DFT-r2SCAN gives ScHf3N4 (space group P63/mmc) (no spin) a volume of 11.5 Å³/atom.
G0W0 with spin-orbit coupling gives PbGeB2O6 (space group R-3) a calculated band gap of 6.16 eV.
DFT-r2SCAN gives interstitial hydrogen (H_i) in PdMg5 (space group P-62m) a change of the cell's net moment with one H atom added of 0.00 μB.
DFT-r2SCAN gives a Cu3Rh(112) slab (space group I4/mmm) a surface energy of 1.72 J/m2.
DFT-r2SCAN gives an InCd6Li12(3-1-21) slab (space group R-3) a surface energy of 0.67 J/m2.
DFT-r2SCAN predicts that LiBiMgO4 (space group Imma) has a volume of 12.0 Å³/atom.
r²SCAN+rVV10 gives Pb3BaO4 (space group P-62c) a volume of 20.3 Å³/atom.
phonons at Γ and the response to a field (r²SCAN+rVV10) predicts that chalcopyrite GaCuTe2 (space group I-42d) (temperature: 300, carriers: holes, doping: 19) has a static permittivity, as AMSET was given it of 13.3 and a polar phonon's effective energy of 25 meV.
DFT-r2SCAN predicts that Er2PdGa3 (space group Cm) has an energy of formation of -0.84 eV/atom.
DFT-r2SCAN gives the (20-21) surface of IrZn15 (space group P-6m2) a surface energy of 0.94 J/m2.
r²SCAN+rVV10 gives Ag8LaTe6 (space group R-3) a volume of 26.2 Å³/atom.
DFT-r2SCAN predicts that a Hg7Ca2(0001) slab (space group P-3m1) has an adsorption energy of whole H2O in r2SCAN of -0.25 eV.
DFT-r2SCAN gives the (001) surface of La2InTe (space group P4/mmm) a work function of 4.28 eV.
HSE06, as a correction to r²SCAN+rVV10 gives a Cd2MgS3(100) slab (space group Cmc2_1) an ionisation energy by HSE06 of 7.07 eV and an electron affinity by HSE06 at the most stable face of 4.09 eV.
DFT-HSE06 predicts that PdCuKSe5 (space group P2_1/m) has a calculated band gap of 1.79 eV.
r²SCAN+rVV10 predicts that HgLa2Sb4 (space group P-4m2) (remark: with most of the surface rearranged) has an elongation of the equilibrium shape of 1, a flatness of the equilibrium shape of 1, a mean surface energy of the equilibrium shape of 0.80 J/m², a formation energy of a 5 nm particle of -0.704 eV per atom and a sphericity of the equilibrium shape of 0.94.
r²SCAN+rVV10 gives CdSbP (space group Pna2_1) (remark: no self-trapped carrier was found) a hole self-trapping energy of 0.00 eV.
DFT-r2SCAN gives CsCl-type ZnMn a density of 7.07 g/cm³, an energy above competing phases of -10 meV/atom, a cohesive energy of 2.46 eV/atom and a states at Fermi level of 0.37 per eV per atom.
a learned potential, on slabs that it relaxed and DFT didn't predicts that β-ZrBaF6 has a mean surface energy of the equilibrium shape, from slabs that a learned potential relaxed and DFT didn't of 0.48 J/m², a share of the equilibrium shape on its main form of face, from slabs that a learned potential relaxed and DFT didn't of 35 %, a flatness of the equilibrium shape, from slabs that a learned potential relaxed and DFT didn't of 1.52, an elongation of the equilibrium shape, from slabs that a learned potential relaxed and DFT didn't of 1.14 and a sphericity of the equilibrium shape, from slabs that a learned potential relaxed and DFT didn't of 0.88.
DD-RSH-CAM with spin-orbit coupling gives SiAs4Se8 (space group F-43m) a calculated excess of the least direct gap over the band gap by DD-RSH-CAM of 0.73 eV.
DFT-HSE06 gives La2AgCuW4O16 (space group P1) a calculated least direct gap of 3.07 eV, a calculated band gap with spin-orbit coupling of 2.93 eV, a density of 7.23 g/cm³ and an energy above competing phases of 20 meV/atom.
vdW-DF-cx gives Hf3Te2 (space group I4/mmm) a net moment of 0.00 μB/atom.
r²SCANh gives SnGa24Si5O48 (space group P2/m) an energy of formation of -2.23 eV/atom.
TASK gives In2SiSe (space group I-42d) a calculated excess of the least direct gap over the band gap in TASK of 0.00 eV.